DFT results

Compound  Symmetry  Case  Functional  Remark  Result
La$_{2}$GeI$_{2}$  R$\bar{3}$m  -  rev-vdW-DF2  -  electron band mass 0.36 m_e
MnCoGe  Pnma  +1.12% shear strain between [100] and [001]  DFT-PBEsol  -  average distance from each atom to its closest neighbor 2.374 Å; min. Co–1NN distance 2.299 Å; longest center-to-vertex distance in the Co coordination polyhedron 2.338 Å
ScIr$_{2}$Cd  Fm$\bar{3}$m  -  DFT (LDA)  -  heat of formation -0.4 eV per atom
CaAu2GeS2Se2  C2  +2.4% biaxial strain in the (100) plane, other dimensions held  HSE06+D3  -  electron band mass 0.32 m_e
PdSiSe3  C2/m  -  r2SCAN+rVV10  -  directionally averaged hole effective mass (harmonic mean) 1.084 m_e
HfWS2Se2  P-3m1  -  r2SCAN+rVV10  without LO-TO splitting  highest-frequency Γ mode without LO–TO splitting 348 1/cm
ordered Ga$_{0.8}$Al$_{0.2}$Sb  Cm  -  DFT-r2SCAN  -  heat of formation -0.2 eV per atom
Nb$_{2}$V$_{3}$Mo$_{2}$  R$\bar{3}$m  -  DFT-HSE06  doubtful: this method may have relaxed the cell to another structure than the given one  cell volume per atom 15 Å3/atom
Ag$_{5}$Cu$_{3}$  Amm2  under uniaxial strain of -0.8% in the [010] direction  DFT-r2SCAN  -  lattice constant a 2.864 Å; b-axis length 5.726 Å; lattice constant c 14.76 Å; calculated density 10.01 g/cc; average distance from each atom to its closest neighbor 2.630 Å; min. Ag–1NN distance 2.636 Å
H$_{4}$SnNBr$_{3}$  R3  -  MACE-MPA-0 (machine-learned potential)  -  lowest zone-centre optic mode frequency (negative when imaginary) 41.36 1/cm
inverse perovskite Ca$_{3}$SnO  -  at 1 GPa  DFT-r2SCAN  doubtful: the gap is so narrow that the bands may be crossed or inverted  calculated bandgap energy 0.1 eV
SrB6  Pm-3m  -  optB88-vdW  -  Voigt–Reuss–Hill shear modulus 112.1 GPa; polycrystalline Young's modulus (Hill) 268.6 GPa; stiffness matrix element C11 413.5 GPa; stiffness matrix element C12 15.31 GPa; stiffness matrix element C44 74.83 GPa; Poisson's ratio ν$_{H}$ in the Hill approximation 0.198
ScInS$_{2}$  P$\bar{3}$m1  -  DFT-PBEsol  -  density of electronic states g(E) within roughly 0.2 eV on either side of the Fermi level 0.085 states/eV per atom; Voigt–Reuss–Hill shear modulus 23.00 GPa; polycrystalline Young's modulus (Hill) 60.27 GPa; stiffness matrix element C11 91.60 GPa; stiffness matrix element C12 29.61 GPa; stiffness matrix element C13 30.86 GPa
Ga$_{4}$Al$_{2}$As$_{3}$Sb$_{3}$  P3m1  -  DFT-r2SCAN  -  lattice constant a 4.184 Å; lattice constant c 20.53 Å; calculated density 4.924 g/cc; average distance from each atom to its closest neighbor 2.519 Å
Cr$_{2}$PdTe$_{6}$  P$\bar{3}$1m  at 2 GPa  DFT-r2SCAN  -  magnetic moment per atom 0.6 μB per atom
ScGaNb$_{2}$O$_{8}$  P$\bar{1}$  biaxially strained by +4.5% in the (010) plane, cell otherwise fixed  DFT-r2SCAN  -  directionally averaged hole effective mass (harmonic mean) 2.113 m_e; energy relative to the unstrained structure 60.71 meV atom⁻¹; average in-plane stress (tensile positive) 18.02 GPa